r2SCAN+rVV10 run on BiCaPt [F-43m] finished: average volume of calcium atoms by Bader partitioning = 13.5 Å³, average volume of platinum atoms by Bader partitioning = 29.7 Å³, average volume of bismuth atoms by Bader partitioning = 32.6 Å³
hybrid DFT (HSE06) run on Ba2LaPaO6 [P21/c] finished: theoretical electronic band gap = 5.3 eV
DFT (r2SCAN) run on Bi2CuRuO6 [P21/c], 99Ru Mössbauer spectrum finished: δ_IS (Ru, rel. to Ru metal) = -0.11 mm/s, Ru quadrupole interaction eQV_zz = -0.31 mm/s, EFG V_zz (Ru) = -4.06 ×10²¹ V/m², ruthenium electric field gradient (EFG) asymmetry parameter = 0.10
DFT (r2SCAN) run on NbPt6Zn [P4/mmm] finished: Fermi-level density of states = 0.50 per eV per atom
r2SCAN+U+rVV10 run on Br8FeK6 [I4/mmm] finished: average QTAIM charge of K = 0.84 e, average QTAIM charge of Fe = 1.27 e, average QTAIM charge of Br = -0.79 e
hybrid DFT (HSE06) run on Fr2SrTa2O7 [I4/mmm] finished: theoretical electronic band gap = 3.6 eV
r2SCAN+U+rVV10 run on CdFe2I8 [C2/m] finished: average spin moment per Fe atom including induced moments = 5 μ_B
DFT (r2SCAN) run on CuNi3Sc2 [P63/mmc] finished: reflectivity (450 nm) = 60 %, reflectivity (550 nm) = 63 %, reflectivity (633 nm) = 69 %, reflectivity (650 nm) = 69 %